Computed values

Q: What does r2SCAN+U give for hexagonal Cl1 Mn1 [P63/mmc]?
A: The volumetric mass density is 2.99 g/cc and the E_compound − E_competing phases is 368 meV/atom.

Q: What does r2SCAN+DMFT on the frontier bands at 600 K give for tetragonal F6 Na1 Rh1 [I-4m2] (bands: r2scan, kelvin: 600)?
A: The instantaneous m_loc along one axis (DMFT, frontier bands) is 2 μ_B.